{"compound": "Ti2PS", "space_group": "P6_3/mmc, hexagonal", "method": "PBE", "bulk modulus [GPa]": 128}
{"compound": "CdMn3FeTaO8", "space_group": "R3m, rhombohedral", "method": "r2SCAN", "largest atomic moment [μB]": 3.96, "magnetisation [T]": 0.68, "lead of parallel spins over the best other order [meV per magnetic atom]": -188.1}
{"compound": "Li2PdIn", "space_group": "F-43m, cubic", "method": "r2SCAN", "formation energy [eV/atom]": -0.52}
{"compound": "NaGdBr4", "space_group": "P-1, triclinic", "method": "r²SCAN+rVV10", "capacity for Na of the first step of oxidation [mAh/g]": 54, "capacity for Na of the first step of reduction [mAh/g]": 27}